Calculated properties

Task: estimate the r2SCAN meta-GGA result for Sr2MgSbO6 (Fm-3m).
Answer: interband ε2 at 0.5 eV 8.5, interband ε2 at 0.75 eV 3.9, interband ε2 at 1 eV 1.8, interband ε2 at 1.25 eV 1.3, interband ε2 at 1.5 eV 1.7 and interband ε2 at 2 eV 0.18

Task: estimate the r2SCAN meta-GGA result for kotoite-type magnesium orthoborate.
Answer: electron effective mass 0.46 m₀

Q: What does r2SCAN meta-GGA give for NaWO2(PO4) (P21/c)?
A: The electron effective mass for density of states calculations is 11 m₀, the NC (300 K) is 8.6e+20 cm^-3, the energy separation to the next conduction band is 0.00 eV, the mh* is 12 m₀, the mdh* is 8.9 m₀ and the 300 K effective density of valence-band states NV is 6.7e+20 cm^-3.

Task: estimate the r2SCAN+rVV10 result for Ca₂SnTe₃ (Immm).
Answer: incompressibility 43 GPa

Task: estimate the r2SCAN+rVV10 result for BeSb2F12 (P1).
Answer: average Bader volume per Be atom 1.3 Å^3, average Bader volume per Sb atom 8.4 Å^3 and average Bader volume per F atom 14.1 Å^3

Q: What does r2SCAN+U give for F₆FeRh (R-3)?
A: The heat of formation is -2.2 eV per atom.

Q: What does r2SCAN meta-GGA give for La₆MgZn₂ (Immm)?
A: The La 5d PDOS per atom integrated over occupied states is 2.5, the centre of gravity of the occupied La 5d states with respect to the Fermi energy is -1.00 eV, the La 4f PDOS per atom integrated over occupied states is 0.1, the centre of gravity of the occupied La 4f states with respect to the Fermi energy is -0.63 eV, the Zn 3d PDOS per atom integrated over occupied states is 9.9 and the centre of gravity of the occupied Zn 3d states with respect to the Fermi energy is -7.17 eV.

Task: estimate the r2SCAN+rVV10 result for ordered La₃GeTe₁.₅Se₀.₅ (C2/m).
Answer: Vzz(Ge) 0.83 ×10²¹ V/m², electric field gradient asymmetry η at the germanium nucleus 0.79, modulus of the germanium nuclear quadrupole coupling e²Qq/h 3.95 MHz, highest Ge NQR frequency 0.624 MHz, Vzz(Se) -1.40 ×10²¹ V/m² and electric field gradient asymmetry η at the selenium nucleus 0.07

Task: estimate the r2SCAN meta-GGA result for CSTiZr (P-6m2).
Answer: interband ε2 at 0.5 eV 52, interband ε2 at 0.75 eV 47, interband ε2 at 1 eV 36, interband ε2 at 1.25 eV 27, interband ε2 at 1.5 eV 17 and interband ε2 at 2 eV 12

Q: What does HSE06 hybrid DFT give for C6H12F6O8S4Sr (C2/c)?
A: The calculated Eg^dir is 6.91 eV and the calculated band gap in the presence of spin-orbit coupling is 6.91 eV.

Q: What does r2SCAN meta-GGA give for BaInRhSn (R3m)?
A: The Ba 5p PDOS per atom integrated over occupied states is 6.0, the centre of gravity of the occupied Ba 5p states with respect to the Fermi energy is -13.81 eV, the Rh 4d PDOS per atom integrated over occupied states is 8.6, the centre of gravity of the occupied Rh 4d states with respect to the Fermi energy is -1.98 eV, the In 5s PDOS per atom integrated over occupied states is 1.3 and the centre of gravity of the occupied In 5s states with respect to the Fermi energy is -5.43 eV.

Task: estimate the r2SCAN+rVV10 result for BiSb₂ (P-3m1).
Answer: unscreened intraband plasma energy 1.96 eV, lowest-energy plasmon 14.94 eV, plasmonic quality factor −ε1/ε2 at 633 nm 0.18, solar absorptance at zero transmittance 28 %, fraction of daylight transmitted by a 10-nm-thick film 8 % and width of the photon-energy range with hyperbolic dispersion 0.00 eV